First-principles data

1. gas-phase ligand exchange Cu(hfac)(vtms) + BH3 → CuH(vtms) + BH2OC(CF3)(CHC(CF3)(O)), hfac: hexafluoroacetylacetonate, vtms: vinyltrimethylsilane, SiC5H12: ωB97M-V//ωB97X-D3(BJ) (remark: not checked against measurements) transition-state enthalpy at 298 K (relative to the separated reactants, singlet path, step 2 of 2) -54.1 kJ/mol
2. a-InGaZnO (In:Ga:Zn = 4:1:1), Zn atom (bonded to 4 O at 1.89 to 2.06 Å), sample 7, generated by quenching, no defect introduced: HSE06 on r2SCAN geometries (remark: such values missed their lab check; a learned potential made the glass) quadrupole coupling C_Q of ⁶⁷Zn 23.9 MHz
3. Si, nearest-neighbor Te(Si)–Te(Si) pair, ground-state configuration in each charge state: DD-r2SCAN lowest principal value of the elastic dipole (positive if it expands the crystal) (charge +2, Fermi level at the valence band top) 14.0 eV, middle principal value of the elastic dipole (positive if it expands the crystal) (charge +2, Fermi level at the valence band top) 14.0 eV, highest principal value of the elastic dipole (positive if it expands the crystal) (charge +2, Fermi level at the valence band top) 21.2 eV
4. ZrHfO₄ (#7), point defect C(O), 2Hf+2Zr-coordinated O site (mean 2.19 Å), net spin polarization 1 μB in the +3 charge state and 0 μB in the +2 charge state: r2SCAN + one-dimensional multiphonon theory with HSE06 coupling (remark: it has rearranged away from the named sites; other routes probably dominate; such values missed their lab check badly, and real capture can be far faster) direct multiphonon capture cross-section at 300 K (electron capture at charge +3) 6.4e-18 cm²
5. the reactant complex of the gas-phase oxidative addition Cu(hfac) + CH3CH2I → Cu(C2H5)(hfac)I, singlet; hfac: hexafluoroacetylacetonate: PW6B95-D3(BJ)//ωB97X-D3(BJ) (remark: not checked against measurements) enthalpy at 298 K relative to the separated reactants -106.2 kJ/mol
6. Zn on Ru's site in amorphous Ru46W28N26, mean over sites: r2SCAN meta-GGA (remark: not checked against measurements; a learned potential made the glass; only 2 sites gave a value; sites were chosen for an easy hop of the host's atom) binding energy to a neighbouring Ru vacancy (positive if they attract) 0.31 eV
7. gas-phase ligand exchange Ir(Me-amd)(CO)2 + AlH3 → IrH(CO)2 + AlH2(Me-amd), Me-amd: N,N'-dimethylacetamidinate: PBE0-D3(BJ)//ωB97X-D3(BJ) (remark: not checked against measurements) reaction enthalpy at 298 K -22.3 kJ/mol
8. amorphous InGaZnO₄ with 6.9 OH/nm², band of the C-C stretch of CH3 bonded to C (mixed with the skeletal bend at SiH2 bonded to N and O; bend of OH bonded to Ga and In; the 4th highest in wavenumber of 4 such; one mode per cell) at the reacting site before the step O-SiH2(NHtBu)* + H2O → O-SiH2(OH)* + tBuNH2 (earlier: SiH2(NHtBu)2 binds at O-H and loses NHtBu as tBuNH2), 1.2 nm² per periodic cell: r2SCAN+rVV10 (remark: such values missed their lab check in r2SCAN+rVV10; one small patch, and a learned potential made the glass) harmonic wavenumber 740 cm-1
9. anatase (TiO₂), point defect Y(Ti), charge 0, spin 1/2, about C2v symmetry, nucleus: Ti with 6 O at 1.82 to 2.14 Å, 2.14 Å from the atom with the most spin, mean of 2 alike: HSE06 hybrid DFT (remark: a lower, rearranged state exists) net p spin on the atom (in its PAW sphere) -0.003 electrons, net d spin on the atom (in its PAW sphere) -0.018 electrons
10. clean Ru(0001) surface, band of the skeletal bend at CH bonded to two C and Ru (mixed with the skeletal bend at Ru bonded to two C and 9 Ru; bend of CH bonded to two C and Ru; the higher in wavenumber of 2 such; one mode per cell) at the reacting site before the step C5H5* → C5H4* + H* (earlier: Cp is adsorbed alone), 1.0 nm² per periodic cell: r2SCAN+rVV10 share of the named motion in the band 55 %
11. monoclinic ZrO₂, point defect N(O), O site in a shell of 3 Zr, mean radius 2.09 Å, charge states +1 and 0 with net moments of 0 μB and 1 μB respectively: DD-r2SCAN (remark: one charge is never the lowest (negative U); a lower electronic state was found; such values missed their lab check) relaxation energy (charge +1, from the geometry of charge 0) 2.41 eV
12. alpha-Al₂O₃, point defect Ta(Al), charge 0, spin 1, about C3 symmetry, nucleus: O with 4 Al at 1.86 to 2.00 Å, 3.22 Å from the atom with the most spin, mean of 3 alike: PBEsol on HSE06 geometries isotropic ¹⁷O hyperfine coupling a -1.55 MHz, axial ¹⁷O hyperfine coupling b (A∥ = a + 2b) -0.55 MHz, quadrupole coupling eQVzz/h of ¹⁷O 2.17 MHz, net spin on the atom (in its Voronoi cell) 0.013 electrons
13. LiF(100), ligand transfer F* + SiCl(CH3)3 → Cl* + SiF(CH3)3, which hands Cl to a top Li atom (originally bonded to 5 F), 1.18 nm² cell: r2SCAN+rVV10 Bader charge of the reacting Li atom at the transition state 0.91 e, Bader charge of the reacting F atom at the transition state -0.92 e, Bader charge of the reacting Si atom at the transition state 2.95 e, Bader charge of the reacting Cl atom at the transition state -0.80 e
14. α-cristobalite SiO2(101) with 4.9 single silanols per nm², band of the O-H stretch of OH bonded to Hf and Si (one mode per cell) at the reacting site after the step Hf-O-H* + GaMe3 → Hf-O-GaMe2* + CH4 (earlier: HfCl4 binds at O-H and loses Cl as HCl, then H2O replaces the grafted group's Cl with OH, releasing HCl (three times)), 1.6 nm² cell: DFT (PBEsol) (remark: not checked against measurements; the product may have lower forms) infrared intensity (per cell, field normal to the surface) 40 km/mol
15. reaction Rh(cod)(Cp)* → Rh(cod)* + (Cp)* on Rh(211) precovered with 11.2 H per nm², 1.78 nm² cell, cod: 1,5-cyclooctadiene: r2SCAN+rVV10//rev-vdW-DF2 (remark: the same calculation in rev-vdW-DF2 missed its lab check on clean surfaces' barriers; an adsorbate's ring lies on the surface, and has nearly left its metal; the barrier may be too high, as the path starts above the reactants' lowest state; the slab's lower magnetic state isn't used) activation barrier from the adsorbed reactant 0.89 eV
16. MgO (Fm-3m), B on Mg's site next to Sc on Mg's site, charge +2: r2SCAN meta-GGA Bader charge of O (mean over 2 atoms 3.7 Å from the defect's centre) -1.61 e, Bader charge of Mg (one atom 4.2 Å from the defect's centre) 1.66 e, Bader charge of O (one atom 4.4 Å from the defect's centre) -1.66 e
17. SiO₂/Si(110) interface, Si atom (bonded to 3 Si at 2.34 to 2.38 Å and 1 Sb at 2.62 Å; bonded to the added Sb; 1.0 Å into the Si from the interface) at a Si dangling bond (backed by two O and one Si) with Sb in place of the Si (charge 0; 1.7 Å into the amorphous SiO2 from the interface) in a stack: r2SCAN ΔSCF on HSE06 geometries (remark: atoms' shifts narrowly missed their lab check; one small model of the interface; the frozen core made Si's shifts 12% too large in test molecules) core-level Si 2p binding-energy shift (relative to the mean line inside the Si without the defect) -0.22 eV
18. the aqueous cleavage of the Si-N bond of Si(OSi(OH)3)(OH)2-NHSiH3 (a cluster model of nitride with silica on it) by two HF, 3 further explicit waters, etchant at 1 mol/L, its parts already together, associative path: ωB97M-V/C-PCM//B3LYP-D4 (remark: this method missed its lab check; ωB97M-V's Si-N barriers are far below those from measured etch rates) Gibbs energy barrier at 25 °C (largest rise from the reactants or any minimum reached first) 29.2 kJ/mol, log10 of the Eyring rate per bond in s⁻¹ (25 °C, 1 mol/L of preassociated etchant) 7.7
19. TaN(100) (cubic, clean, distorted), surface Ta atom (bonded to 5 N, and to F of the adsorbate; 0.7 Å below the adsorbate-free surface's top heavy atom) beside intact adsorbed CHF3, surface concentration Γ = 0.65 nm⁻²: r2SCAN on r2SCAN+rVV10 geometries (remark: the thin slab distorts; the surface is metastable, as it has a lower form) Bader charge of Ta (ground state) 1.80 e, Bader charge of Ta (with the core hole, counting its charge) 1.30 e
20. CH₃CH(CH₃)OH(ads) on CH₂CHCHCH₂-precovered Mo(110) with a CH₂CHCHCH₂ areal density of 1.8 × 10^14 cm⁻², slab cell with a surface area of 1.12 nm²: optB88-vdW//rev-vdW-DF2 (remark: the same calculation in rev-vdW-DF2 missed its lab check on clean surfaces; the layer has a lower arrangement that the search missed) adsorption energy (negative if bound) -0.88 eV, change in adsorption energy from the clean surface (positive if weaker) 0.20 eV
21. non-crystalline Y₂O₃, reaction Y-O + HCl → Y-Cl + H-O of one molecule with one Y-O bond, site: 2.22 Å Y–O bond (typical), attacked Y CN 6 (O), leaving O with 4 Y neighbours at 104°, 106° and 135° to the bond, empty glass before the molecule comes: r2SCAN+rVV10 (remark: a learned potential made the glass) Bader charge of the attacked Y 2.21 e, Bader charge of the leaving O -1.44 e
22. amorphous gallium zinc oxide with an atomic Ga:Zn ratio of 1:2, Ga atom (bonded to 4 O; 3.45 Å from the defect) at interstitial H (charge +1; as a hydroxyl; nearest metals Ga at 2.5 Å, Zn at 2.5 Å, Zn at 2.8 Å, Ga at 3.0 Å and Zn at 3.3 Å): HSE06 on r2SCAN geometries (remark: such values missed their lab check; a learned potential made the glass; includes a lasting rearrangement of the glass) quadrupole coupling C_Q of ⁷¹Ga 19.0 MHz
23. scission of SiH₃CH₃* into CH₃* and SiH₃* on Si-terminated MoSi₂ (112) in its tetragonal form, precovered with 12.1 O atoms per nm², slab cell with a surface area of 1.24 nm²: rev-vdW-DF2 (remark: this method missed its lab check on clean surfaces' barriers; the surface itself rearranges; the layer rearranges into a higher form than its reference, and a lower one may exist; the layer has a lower arrangement that the search missed; may include a further rebuilding of the surface; only an estimate, as no saddle converged) reverse activation barrier from the separately adsorbed products 1.91 eV
24. migration of Zn along a Σ3 [11̄0](111) symmetric tilt grain boundary in fcc-Cu: r2SCAN meta-GGA (remark: this method missed its lab check) migration barrier of the pair of substitutional Zn and a vacancy on Cu sites (along [1-10]) 0.78 eV, migration barrier of the pair of substitutional Zn and a vacancy on Cu sites (along [11-2]) 0.78 eV